DFT results

| formula | space group | method | total magnetic moment per atom [μB per atom] |
|---|---|---|---|
| phosphorus pentoxide (P$_{2}$O$_{5}$) | Pnma | DFT (r2SCAN) | 0.0 |